DFT results

compound  space group  case  method  remark  result  measured
C4H24Cl2N8NiO8Te4  P-1  -  rVV10  -  bulk modulus 17 GPa  -
MoCoPt2  Pmm2  spins up-down-up-down  HSE06  -  density of states within about 0.4 eV of the Fermi level 0.413 states/eV per atom; largest spin moment on one atom 2.409 μB  -
Ti3NbSi2  Cmmm  -  PET-OMat-S (machine-learned potential)  -  volume 16 Å³ per atom  -
CO2-III  Cmce  -  rVV10  -  lowest optical phonon at the zone centre (negative if imaginary) 56.45 cm⁻¹  -
CuCr4AlSe8  F-43m  -1% uniaxial strain along [110]  PBEsol  -  density 5.564 g/cm³; mean distance to the nearest neighbour 2.418 Å; shortest distance from Al to its first shell of neighbours 2.407 Å; longest distance from Al to its first shell of neighbours 2.413 Å; mean transverse strain 0.320 %  -
FeNi5Pd  Imm2  -  SevenNet-0 (machine-learned potential)  -  volume 12 Å³ per atom  -
CI3F  Pnma  at 4.5 GPa  r²SCAN+rVV10  doubtful  mean electron mass 1.19 electron masses  -
Ta  Fm-3m  -  optB88-vdW  doubtful: the cell is unstable against strain in DFT  elastic constant C11 112.0 GPa; elastic constant C12 230.7 GPa; elastic constant C44 54.89 GPa  -
MgCuAgI4  Ama2  -  AK13  doubtful  hole mass (harmonic mean over directions) 1.822 m_e  -
C28H12F4N4O2S2  P-1  under 2 GPa  r²SCAN+D3(BJ)  doubtful: the cell isn't fully relaxed  mean electron mass 1.43 electron masses  -
NaPb2Fe2N3  C2/c  -  PBEsol  -  volume 18 Å³ per atom  -
Nb3Pt3Ge2Si  P-62m  -  PET-OMat-S (machine-learned potential)  -  volume 16 Å³ per atom  -
Fe6TlSn  P4/mmm  -  OFR2  -  density of states within about 0.2 eV of the Fermi level 0.933 states/eV per atom; spin polarisation near the Fermi level -54.14 %; largest spin moment on one atom 2.592 μB  -
AuAg2Sn3  P6_3/mmc  -  HSE06  -  density of states within about 0.4 eV of the Fermi level 0.292 states/eV per atom  -
AlGaTeSSe  Pc  +1.12% shear strain between [100] and [010]  r2SCAN  -  mean distance to the nearest neighbour 2.380 Å; shortest distance from Al to its first shell of neighbours 2.271 Å; longest distance from Al to its first shell of neighbours 2.669 Å  -
SrAs  C2/m  -  r2SCAN  doubtful: the average over energy may be far from the value at the Fermi level itself, and can even change the other way  density of states within about 0.2 eV of the Fermi level 0.551 states/eV per atom  -
MnNbCo4  F-43m  -  LDA  -  density of states within about 0.2 eV of the Fermi level 1.204 states/eV per atom; spin polarisation near the Fermi level -45.80 %; largest spin moment on one atom 3.125 μB  -
Fe2Ga2O5  P-3m1  -  HSE06  -  net moment 0.9 μB per atom  -
SrTa2O6  P4/mmm  -  r2SCAN  -  calculated smallest direct gap 3.218 eV  SrTa2O6 (orthorhombic, Pnma): band gap = 4.4 eV
LaLuSi2  Amm2  -  HSE06  -  volume 23 Å³ per atom  -
Ni5Ag4  I4/m  -  SevenNet-l3i5 (machine-learned potential)  -  volume 15 Å³ per atom  -
Zn3P2O8  P-1  -  LDA  -  calculated band gap 3.2 eV  -
MgZn2S2Se  I4mm  -  r2SCAN  -  density of states within about 0.2 eV of the Fermi level 0.068 states/eV per atom  -
YLi2Sn2  P4/nmm  -  PBEsol  -  density 5.361 g/cm³; mean distance to the nearest neighbour 2.722 Å; lattice constant a 4.342 Å; lattice constant c 11.18 Å; mean distance from the Li site to its first shell of neighbours 2.649 Å  -
COSe  R3m  +4.5% equibiaxial strain in (10-10)  HSE06+D3  doubtful  hole mass (harmonic mean over directions) 2.791 m_e  -
Ba2FePtO6  Fm-3m  -  HSE06  -  net moment 0.6 μB per atom  -
Sc4CSeS2  F222  -  r2SCAN  -  density 4.001 g/cm³; mean distance to the nearest neighbour 2.438 Å  -
NaAgGaBO4  I-4  -  r2SCAN  -  volume 11 Å³ per atom  -
Hf6CoS2  P-62m  -  OFR2  -  density of states within about 0.2 eV of the Fermi level 0.514 states/eV per atom  -
Ru2NiSi2  I4mm  -  r2SCAN  -  volume 12 Å³ per atom  -
MnCo2Zn  Fm-3m  -  OFR2  -  volume 11 Å³ per atom  -
TaV2Ni6Cd3  Cmmm  -  PBEsol  -  lowest optical phonon at the zone centre (negative if imaginary) 92.07 cm⁻¹  -